Calculated properties

Compound	Space group	Case	Method	Distance from the Sb atom to its nearest neighbour, Se (charge 0) [Å]	Displacement of the Sb atom from the lattice site (charge 0) [Å]	Distance from the Sb atom to its nearest neighbour, Zn (charge -1) [Å]	Displacement of the Sb atom from the lattice site (charge -1) [Å]
MgZn7Se8 (magnesium zinc selenide)	F-43m	Sb_Zn, ordered-alloy cell, site 4b, Se coordination number 4, mean interatomic distance to these Se atoms 2.47 Å	DD-RSH-CAM	2.73	0.83	2.66	0.80